First-principles data

Si₄C₃Sn in No. 8 by HSE -> computed bandgap 0.00 eV
TaRuRhGe, (100) thin film, ≈8-Å-thick layer by rev-vdW-DF2 -> computed bandgap 0.00 eV
VIrCuGa, (110) thin film, ~10 Å thick, outermost Cu replaced by Au by HISS -> computed bandgap 0.00 eV
MgMnAu₂, (110) thin film, ≈9-Å-thick layer by HSE03 -> computed bandgap 0.00 eV
Cs₂NiPdC₄N₄Br₂ in No. 139 by LAK -> computed bandgap 2.08 eV
InPd4Sb3, (010) film, about 11 Å thick (on the ordered crystal's own axes) by mBEEF -> computed bandgap 0.00 eV
MgBe2Te3 in Cc, (010) surface, 6.3 Å film by GGA-PBEsol -> computed bandgap 1.59 eV
In3Te in Pnma, (110) surface, 8.8 Å film by r²SCAN -> computed bandgap 0.00 eV
(100)-oriented HfTi₂N surface in No. 65, 11.4-Å-thick slab by GGA-PBEsol -> computed bandgap 0.00 eV
(100)-oriented Au₆Ag₂Zn₃ surface in No. 12, 13.9-Å-thick slab by HISS -> computed bandgap 0.00 eV
TaRu, (010) film, about 10 Å thick by HSE12s -> computed bandgap 0.00 eV
TiTaSn, (001) thin film, ≈7-Å-thick layer by optB86b-vdW -> computed bandgap 0.00 eV
Mg2STe in R3m, (11-20) surface, 12.8 Å film by WC -> computed bandgap 2.05 eV
MgSiO3 post-perovskite in Cmcm by TASK -> computed bandgap 7.61 eV [measured: MgSiO3 (enstatite, Pbca): band gap = 8.8 eV (300 K, normal-incidence specular reflectance)]
(010)-oriented LaBiO₂Se surface in No. 11, 8.1-Å-thick slab by HSE12s -> computed bandgap 3.06 eV
ordered AuAsSe₀.₅S₀.₅ in No. 7 by HSE06+D3 -> computed bandgap 0.90 eV